DFT results

BEEF-vdW gives GdCuGa2 intermetallic (#63) a surface energy of the most stable facet and termination of 0.93 J/m².
r2SCAN meta-GGA predicts that Li3ScBi2 intermetallic (#164) has a surface energy of the most stable facet and termination of 0.45 J/m².
r2SCAN meta-GGA gives Pd5Ag2Bi intermetallic (#139) a surface energy of the most stable facet and termination of 0.93 J/m² and an electron work function for the energetically most favorable surface orientation and termination of 4.54 eV.
r2SCAN meta-GGA gives MgNb2Ru3 intermetallic (#123) a surface energy of the most stable facet and termination of 0.80 J/m² and an electron work function for the energetically most favorable surface orientation and termination of 2.81 eV.